crystal & space group & method & result & lab value \\
\hline
cubic Na3Sb & Fm-3m & r²SCAN+rVV10 & ρ 3.09 g/cc; energy above the convex hull of competing phases 15 meV/atom; cohesive energy per atom 2.09 eV atom⁻¹ & Na3Sb (hexagonal, P63/mmc): density = 2.68 g/cm³ (calculated from X-ray cell) \\
9R-cesium nickel fluoride & - & r2SCAN & ρ 5.11 g/cc; cohesive energy per atom 4.19 eV atom⁻¹ & - \\
SbAsP₂Se₆ & Cm, no. 8 & vdW-DF-cx & ρ 5.30 g/cc; energy above the convex hull of competing phases 21 meV/atom & - \\
LiMn₂TeO₆ & Pc, no. 7 & PBE & ρ 4.93 g/cc; energy above the convex hull of competing phases 86 meV/atom; cohesive energy per atom 4.57 eV atom⁻¹ & - \\
AgBi₂S₃Cl & P2₁/m, no. 11 & PBE & ρ 6.46 g/cc; energy above the convex hull of competing phases 11 meV/atom; cohesive energy per atom 3.03 eV atom⁻¹ & - \\
Li₃Cr₂O₅ & P1, no. 1 & r²SCAN+U & ρ 3.98 g/cc; energy above the convex hull of competing phases 17 meV/atom & - \\
NbReO₆ & P4mm, no. 99 & r²SCAN+rVV10 & ρ 5.47 g/cc; energy above the convex hull of competing phases 23 meV/atom; cohesive energy per atom 6.17 eV atom⁻¹ & - \\
NaGeVO₅ & Cc, no. 9 & r2SCAN & ρ 3.96 g/cc; energy above the convex hull of competing phases 59 meV/atom; cohesive energy per atom 5.17 eV atom⁻¹ & - \\
PdAsSe & P2₁3, no. 198 & r2SCAN & ρ 7.46 g/cc; energy above the convex hull of competing phases -48 meV/atom; cohesive energy per atom 3.55 eV atom⁻¹; density of states at the Fermi energy 0.52 per eV per atom & PdAsSe (kalungaite, Pa-3): density = 7.59 g/cm³ (calculated from X-ray cell, natural mineral) \\
CrNbCl6 & C2 & r²SCAN+U+rVV10 & ρ 2.99 g/cc; energy above the convex hull of competing phases 70 meV/atom & - \\
Sr2FeSnO6 & R-3 & r²SCAN+U & ρ 5.96 g/cc; energy above the convex hull of competing phases 55 meV/atom; density of states at the Fermi energy 0.16 per eV per atom & - \\
TmLuPtAu & F4̄3m, no. 216 & PBE & ρ 14.38 g/cc; energy above the convex hull of competing phases 39 meV/atom; density of states at the Fermi energy 0.63 per eV per atom & - \\